Simulation summary

When tetragonal GaB<sub>3</sub>As<sub>4</sub> (space group I-42m) is calculated with r²SCAN+rVV10, the magnetization M is 0.00 Bohr magnetons per atom. We ran HSE on orthorhombic TiLaS<sub>3</sub> (space group Pnma) and found that its computed energy band gap is 1.25 eV. We ran the study of a defect (r²SCAN+rVV10, against HSE06's band edges) on a H<sub>i</sub> center in trigonal Be<sub>4</sub>TeSe<sub>3</sub> (space group P3m1) and found that its defect formation energy at mid-gap under the most favorable growth conditions is 1.14 eV. When RbTl3V2O7 (space group P3m1) is calculated with r²SCAN, the magnetization M is 0.00 Bohr magnetons per atom. We ran r²SCAN on rhombohedral SnLa<sub>2</sub>Te (space group R-3m) and found that its magnetization M is 0.00 Bohr magnetons per atom. When trigonal CrIn<sub>2</sub>Te<sub>4</sub> (space group P-3m1) is calculated with r²SCAN+rVV10 (remark: the magnetic order is undecided), the magnetization M is 0.56 Bohr magnetons per atom. When triclinic TcW<sub>7</sub>TaLu<sub>15</sub>O<sub>48</sub> (space group P1) is calculated with r²SCAN, the ΔE<sub>f</sub> is -3.22 eV atom⁻¹. When Sc3V11C12 (space group C2/m) is calculated with r²SCAN, the K<sub>0</sub> is 237 GPa. We ran r²SCAN+U+rVV10 on Cu4WO5 (space group P4/nmm) and found that its computed energy band gap is 0.56 eV. We ran r²SCAN on cubic AlSc<sub>3</sub> (space group Pm-3m) (remark: the magnetic order is undecided) and found that its magnetization M is 0.44 Bohr magnetons per atom. We ran r²SCAN on La2ScZrN4 (space group Imma) and found that its computed energy band gap is 0.00 eV. We ran r²SCAN+U on Ba3PtV4(PO4)8 (space group P1) and found that its rigidity modulus is 38 GPa and its E is 96 GPa.